Computed values

When AlMe2(OiPr) adsorbed on Si(100)-(2×1), with one H on each dimer atom (coverage 0.85 per nm², reacted: its O on 1 Si, its Al on 1 Si, inserted into a surface bond, and in the surface 1 Si-Si bond opened) is calculated with r2SCAN+rVV10 (remark: not checked against measurements; counts from the monomer, though the vapour can be largely dimers; other products may be lower), the adsorption energy of the reacted state relative to the gas-phase molecule (negative if exothermic) is -1.02 eV. We ran PBEsol ΔSCF on r2SCAN+rVV10 geometries on a C atom (bonded to H and 2 C; one of 2 alike) of gaseous bis(hexafluoroacetylacetonato)palladium (Pd(hfac)2) (single molecule in vacuum) (remark: its lab check passed, but lacked some of these elements) and found that its C 1s ionization potential (IP, relative to vacuum, aligned to one experimental line) is 291.29 eV and its C 1s CLS relative to C coordinated to 4 H in an isolated CH₄ molecule is 0.45 eV.